Calculations on the reaction Hf(tfac)* + F* + Htfac(g) → Hf(tfac)2* + HF(g) (tfac = trifluoroacetylacetonate) at a top Hf atom (originally bonded to 6 F) on HfF4(100) (1.52 nm² cell) with HSE06-D3(BJ)//r2SCAN+rVV10 (remark: not checked against measurements; a state may be metastable) yield an energy change on ligand uptake of -0.08 eV.

Calculations on the reaction Zr(OCH3)3* + F* + Si(CH3)3(OCH3)(g) → Zr(OCH3)4* + SiF(CH3)3(g) at a top Zr atom (originally bonded to 6 F; already out on the surface, 6.4 Å from its lattice site) on F-terminated m-ZrO₂(1̄11) (18.0 F nm⁻²) (on a reconstructed surface, cell area 1.33 nm²) with RPBE//r2SCAN+rVV10 (remark: not checked against measurements; includes a rearrangement of the surface; the surface has many rebuilt forms, and lower ones may exist; the surface is metastable, as it has a lower form) yield an energy change on ligand uptake of -1.37 eV.